First-principles data

optB86b-vdW on r²SCAN geometries gives dissolved Ru in zirconium(III) nitride (ZrN) (Fm-3m, No. 225) (rich limits set by the pure elements or spontaneous vacancies, ignoring other compounds) (remark: the same calculation in r2SCAN missed its lab check; this route is in doubt) an activation energy for Zr-vacancy-mediated diffusion at equilibrium under Zr-rich conditions, referenced to the most stable site of 6.38 eV and an equilibrium activation energy for diffusion by the Zr vacancy mechanism, relative to its most stable site (N-rich limit) of 2.54 eV.